Calculated properties

r²SCAN gives ScZr2N3 (space group P-3m1) a formation energy of -2.04 eV per atom.